monoclinic C₆H₁₈BGaO (space group P2₁/c) | rev-vdW-DF2 | electron effective mass m* 0.90 m₀
monoclinic C₅H₄N₂S₂ (space group P2₁/m) | r2SCAN+D3(BJ) | theoretical density 1.686 g cm⁻³ | average distance from each atom to its closest neighbor 1.240 Å | lattice parameter a 6.311 Å | lattice parameter b 6.419 Å | unit-cell edge length c 7.946 Å | interaxial angle β in the conventional cell 107.1 °
cinnabar-type HgTe | LDA | optical transition energy (median) 2.216 eV
hexagonal GaZn₂Pt (space group P6₃/mmc) | r2SCAN | calculated band gap 0.00 eV
tetragonal MoCs₂Cl₄IBr (space group I4mm) | MACE-MPA-0 (machine-learned potential) | E_form -1.44 eV/atom
monoclinic Zr₂SnSe₃Te₂S (space group Cm) | rev-vdW-DF2 | E_form -0.90 eV/atom
hexagonal PbO (space group P6₃mc) | HSE06 | calculated band gap 2.09 eV [experiment: PbO (α, P4/nmm): band gap 1.96 eV (direct)]
trigonal Al₂Ca₂S₅ (space group P3̄m1) | LDA | E_form -1.63 eV/atom
tetragonal ordered TiIn₀.₈Ga₀.₂ (space group P4/mmm) | r2SCAN | E_form -0.31 eV/atom
monoclinic Ga₄N₃F₃ (space group Cm) | LDA (remark: doubtful: it includes the strain energy of another functional's geometry) | E_form -1.31 eV/atom
rhombohedral Pt₃Pd₃Co (space group R3m), ferromagnetic | PBEsol | electronic density of states near the Fermi level (within about 0.4 eV) 1.406 states/eV per atom | spin polarization near the Fermi level -14.13 % | largest single-site spin moment (m_max) 2.000 μB
Nb5Ga6 (space group Cmmm) | PET-MAD-S 1.6 (machine-learned potential) | B0 147 GPa